Simulation summary

## GdH3 in P63/mmc, +2% biaxial strain in the (0001) plane, other dimensions held
mBEEF results
density of states within about 0.2 eV of the Fermi level: 0.016 states/eV per atom
largest spin moment on one atom: 6.846 μB
energy relative to the unstrained cell: 4.971 meV/atom
mean in-plane stress, positive in tension: 4.111 GPa

## tetragonal F4 Gd3 S2 in I4/mmm, uniaxial [001] strain of +3%, laterally clamped
r2SCAN results
remark: doubtful: the average over energy may be far from the value at the Fermi level itself, and can even change the other way
density of states within about 0.2 eV of the Fermi level: 1.278 states/eV per atom

## CaSiSe3 in Pm-3m
PBEsol results
density of states within about 0.2 eV of the Fermi level: 0.423 states/eV per atom
shear modulus (Hill average): 27.24 GPa
Young's modulus (Hill average): 71.40 GPa
elastic constant C11: 117.1 GPa
elastic constant C12: 35.67 GPa
elastic constant C44: 20.70 GPa

## Fe4SnC2Se in P-6m2, on the lattice of V4SnC2Se
LAK results
density of states within about 0.2 eV of the Fermi level: 0.495 states/eV per atom
spin polarisation near the Fermi level: 3.04 %
largest spin moment on one atom: 3.179 μB